{"formula": "BaSe2Te", "sg": "Cc", "xc": "GGA-PBEsol", "remark": "doubtful", "me* [mₑ]": 0.40}
{"formula": "Zr2CN4", "sg": "No. 164", "xc": "GGA-PBEsol", "me* [mₑ]": 0.80}
{"formula": "MgTlAlSeTe3", "sg": "No. 1", "xc": "r2SCAN meta-GGA", "me* [mₑ]": 0.37}
{"formula": "RbK2TlI4", "sg": "No. 10", "xc": "r2SCAN meta-GGA", "remark": "doubtful", "me* [mₑ]": 0.55}